r²SCAN gives Co4Pt4Ni (I4/mmm) (remark: doubtful: it includes the strain energy of another functional's geometry) an E$_{f}$ of -0.09 eV/atom.

SevenNet-0 (machine-learned potential) predicts that Ag$_{2}$MoPt$_{4}$Ti (P-4m2) has an E$_{f}$ of -0.30 eV/atom.

BEEF-vdW gives MnNiGe4 (P4/mmm) an E$_{f}$ of 0.02 eV/atom.

MACE-MPA-0 (machine-learned potential) predicts that HgPb$_{2}$S$_{5}$Sn$_{2}$ (R3m) has an E$_{f}$ of -0.37 eV/atom.

rVV10 predicts that C4H6S4 (P21/c) has an E$_{f}$ of -0.07 eV/atom.

BEEF-vdW gives NbO$_{4}$Tl$_{3}$ (I-42m) an E$_{f}$ of -1.65 eV/atom.

PET-OMAD-S (machine-learned potential) gives ZrTe (zirconium monotelluride) (P-6m2) an E$_{f}$ of -0.99 eV/atom.

AM05 gives AuBiCa (P6$_{3}$/mmc) an E$_{f}$ of -0.61 eV/atom.

r²SCAN+rVV10 predicts that Cr$_{4}$GaMg (P4/nmm) (remark: not the ground state; doubtful: it includes the strain energy of another functional's geometry) has an E$_{f}$ of 0.20 eV/atom.

r²SCAN gives N$_{3}$Nb$_{4}$ (Cmmm) an E$_{f}$ of -1.13 eV/atom.

r²SCAN gives PtTaTe$_{4}$ (P2/m) (remark: doubtful: it includes the strain energy of another functional's geometry) an E$_{f}$ of -0.30 eV/atom.

PET-OMat-S (machine-learned potential) predicts that Ge$_{2}$RuTa$_{2}$ (P4/mbm) has an E$_{f}$ of -0.22 eV/atom.